Calculated properties

Formula & Space group & System & Theory & Remark & Result \\
\hline
a-InGaZnO (In:Ga:Zn = 3:1:2) & - & Zn atom (bonded to 4 O at 1.94 to 1.99 Å), defect-free, quenched sample 4 & HSE06 on r²SCAN geometries & such values missed their lab check; a learned potential made the glass & C_Q(⁶⁷Zn) 11.7 MHz \\
F-terminated Si(100)-(2×1) (one F per dimer atom) & - & etch step (*Si)2(*SiF)CF + HF(g) → (*Si)(*SiF)CHF + *SiF (HF breaking the C-Si back bond; C in place of the reacting Si atom), 1.18 nm² cell & r²SCAN+rVV10 & - & change in the slab's outward dipole per simulation cell on going from the unreacted surface to the saddle point -0.06 e Å; Hirshfeld partial charge on the reacting silicon in the transition state 0.13 e; Hirshfeld partial charge on the reacting carbon in the transition state -0.12 e; Hirshfeld partial charge on the reacting fluorine in the transition state -0.13 e; Hirshfeld partial charge on the reacting hydrogen in the transition state 0.06 e; outward dipole moment of the cell with the products adsorbed, relative to the unreacted surface 0.02 e Å \\
the gas-phase reaction Al(dmap)(CH3)2 → Al(CH3N(CH3)CH2CH(CH2)O)(CH3) + CH4 & - & dmap: 1-dimethylamino-2-propoxide & r²SCAN+rVV10//PBE0-D3(BJ) & the same calculation in ωB97M-V missed its lab check on main-group barriers & Eyring activation enthalpy at 298 K (single step) 258.4 kJ/mol \\
Fe interstitial inside the layer of free-standing monolayer 2H-MoTe$_2$ & - & - & r²SCAN+rVV10 & - & thermodynamically stable charge state with the Fermi level at mid-gap 0.00 e \\
O vacancy near the interface of orthorhombic Hf$_{0.5}$Zr$_{0.5}$O$_2$(100) on amorphous Al$_2$O$_3$ & - & 0.0 Å into the amorphous Al2O3 from interface 1, at a site bonded to 2 Al + 1 Hf + 1 Zr & r2SCAN & one site in one model; one charge is only metastable; the glass itself may hold the carrier; the same calculation in HSE06 missed its lab check & E$_t$ − E$_V$ (0/-1, o-Hf$_{0.5}$Zr$_{0.5}$O$_2$) 4.50 eV \\
gaseous MoH2Cl3 & - & name: trichlorodihydridomolybdenum & binary-encounter-Bethe (BEB) theory on Hartree-Fock orbitals with an ωB97M-V threshold & not checked against measurements; Hartree-Fock's electronic state may differ from DFT's & electron-impact TICS at 70 eV 14.0 Å²; electron-impact TICS at 100 eV 13.5 Å²; electron-impact TICS at 200 eV 10.7 Å²; electron-impact TICS at 500 eV 6.20 Å²; electron-impact TICS at 1000 eV 3.75 Å² \\
clean Cu$_2$O(111) surface & - & ordered monolayer of the thiol C12H26S (R-SH → RS* + H*, R = dodecyl, H* on a surface anion), 3.23 molecules per nm², 1 per cell & BEEF-vdW on rev-vdW-DF2 geometries & this kind of calculation missed its lab check; such changes were mostly too negative; a non-stoichiometric surface may be more stable; includes a rearrangement of the surface & change in work function after coating, taken as the vacuum-level step with band bending neglected -1.26 eV \\
clean RuAl(110) & - & N atom (bonded to 2 C and Hf) of intact adsorbed HfCp(NMe2)3, coverage 1.00 per nm² & r²SCAN on r²SCAN+rVV10 geometries & partly dissociated, with a bond stretched by over 18%; at best metastable, as a reacted form is lower; the hole is probably overscreened in this small cell; a charge-transfer final state, so the main line may lie higher & Bader charge on N in the core-hole state, including the charge of the hole -1.19 e; screening electrons gained by the adsorbate with the core hole (Bader count, which overstates charge transfer) 0.77 \\
m-HfO$_2$($\bar{1}$11) fluorinated to 18.3 F per nm² & - & reaction Hf* + 4 F* + 3 H(Me2amd)(g) → Hf vacancy + HfF(Me2amd)3(g) + 3 HF(g) (Me2amd = N,N'-dimethylacetamidinate) at a top Hf atom (originally bonded to already come out onto the surface, 6.3 Å from its site, and has 6 F), in a rebuilt form of the surface, 1.31 nm² cell & HSE06-D3(BJ)//r²SCAN+rVV10 & r2SCAN+rVV10 missed its lab check on which materials etch; the surface has many rebuilt forms, and lower ones may exist; the surface is metastable, as it has a lower form & ΔE$_{rxn}$ per atom removed (overall reaction) 3.77 eV \\
indium gallium zinc oxide (InGaZnO$_4$) & P2/m, #10 & manganese-for-gallium substitution (Mn$_\text{Ga}$), Ga and Zn ordered in rows, charge +2, spin 1, about Cs symmetry, nucleus: Mn with 5 O at 1.67 to 2.09 Å, part of the defect and with the most spin & HSE06 & transition-metal guests' couplings missed their lab check; the orbital term is left out, and may be large & manganese-55 hyperfine tensor eigenvalue closest to zero 0.33 MHz; intermediate-magnitude principal value of the ⁵⁵Mn hyperfine tensor -154 MHz; largest-magnitude principal value of the ⁵⁵Mn hyperfine tensor -162 MHz; ⁵⁵Mn A$_{iso}$ (core-polarisation contribution) -253 MHz \\
an As dangling bond (backed by one Al, one Ga and one In) near the interface of Al2O3 on As-terminated In0.5Ga0.5As(001) & - & 1.1 Å into the In0.5Ga0.5As from interface 1, the upper As-terminated (001) face of In0.5Ga0.5As against Al2O3, total charge +1, reaction: As-H + H in a bond of the channel → bare As + H2 & HSE06 & one path at one site in one model; the bonds that change differ from those named; not checked against measurements & E$_a$,fwd 1.37 eV; activation energy of the reverse reaction 1.08 eV; reaction energy, ΔE 0.28 eV \\
gaseous CoBr3 & - & name: cobalt tribromide & PBE0-D3(BJ)//ωB97X-D3(BJ) & not checked against measurements; not a one-electron transition, so may not be a spectrum's first strong band & vertical electron affinity 4.01 eV; VDE of the anion 4.60 eV \\